[PBEsol] yttrium iridium silicide YIrSi [Pnma, #62], (010) surface plane, thickness t = 4.2 Å: workfunction = 3.1 eV
[r2SCAN] niobium boride NbB3 [C2/c, #15]: lattice parameter along the a axis = 5.349 Å, unit-cell edge length b = 3.080 Å, c-axis length = 16.82 Å, lattice angle β of the conventional cell = 93.35 °